Calculated properties

With DFT (r2SCAN), we obtain for LiNbO6Sc2 (R3) a density of 4.18 g/cm3, an energy above the convex hull of competing phases of 32 meV atom⁻¹ and a cohesive energy of 6.61 eV atom⁻¹.
Calculations on Al2Re2Rh (I4/mmm) (nonmagnetic calculation) with DFT (r2SCAN) yield a density of 12.74 g/cm3, a cohesive energy of 6.18 eV atom⁻¹ and a DOS at E_F of 0.34 per eV per atom.